{"formula": "Fe4Zr3As4", "sg": "Pm", "xc": "r2SCAN", "ħω_p [eV]": 1.02, "RMS Fermi velocity [×10⁵ m/s]": 1.61, "ρ_0 × λ [×10⁻¹⁶ Ω m²]": 81.8, "minimum plasma energy ħω_p [eV]": 0.76, "ħω_p (max) [eV]": 1.17, "product of bulk resistivity and mean free path (ρ_0λ) along the optimal axis [×10⁻¹⁶ Ω m²]": 64.5}
{"formula": "Ca2MnH6", "sg": "Fm-3m", "xc": "r2SCAN", "maximum local spin magnetic moment μ_spin within a sphere [μB]": 0.77}
{"formula": "Na2Ge2Se5", "sg": "Pna21", "xc": "r²SCAN+rVV10", "DOS effective mass m_d* of the conduction band [m₀]": 0.71, "N_c at 300 K [per cm³]": 1.5e+19, "CB1–CB2 separation [eV]": 0.01, "hole eff. mass [m₀]": 2.7, "density of states effective mass of holes [m₀]": 5.4, "300 K effective density of valence-band states N_V [per cm³]": 3.2e+20}
{"formula": "BaTiSe3 (barium titanium selenide)", "sg": "Cc", "xc": "r²SCAN+rVV10", "electron effective mass at 15° from the normal to the ab plane [m₀]": 0.38, "effective electron mass at 15° to the a direction [m₀]": 1.1, "b-axis electron effective mass [m₀]": 1.6}
{"formula": "PrNaS2", "sg": "R-3m", "xc": "r2SCAN", "conduction-band effective mass parallel to the ab plane [m₀]": 0.50, "electron m* (∥ c) [m₀]": 0.67}
{"formula": "AgTl2F6", "sg": "P42/mnm", "xc": "r2SCAN", "average Bader charge of Tl [e]": 1.68, "average Bader charge of Ag [e]": 0.84, "average Bader charge of F [e]": -0.70}
{"formula": "In6AuPd5", "sg": "Cmmm", "xc": "r2SCAN", "perceptual lightness L*": 80, "colour parameter a*": 0.00, "b* (CIELAB color)": 4, "chroma C*": 4}
{"formula": "SrTa2O6 (strontium metatantalate)", "sg": "P4/mmm", "xc": "r²SCAN with spin–orbit coupling", "spin splitting ΔE_VB [meV]": 0.00, "spin-splitting coefficient α_VB [eV Å]": 0.00, "CB spin splitting [meV]": 0.00, "spin-splitting parameter α of the conduction band [eV Å]": 0.00}